DFT results

Calculations on the (100) facet of ruthenium cobalt silicide (RuCoSi$_{2}$) (space group P2$_{1}$) (9.1 Å thick film) with LDA yield a mean density of states in a window of roughly ±0.2 eV centred on E$_{F}$ of 0.489 states/eV per atom and a maximum spin magnetic moment on a single atom of 0.000 μB.

Calculations on titanium molybdenum boride (TiMoB$_{4}$) (space group P6/mmm) with r2SCAN yield an a-axis lattice constant of 3.044 Å and a unit cell dimension c of 6.416 Å.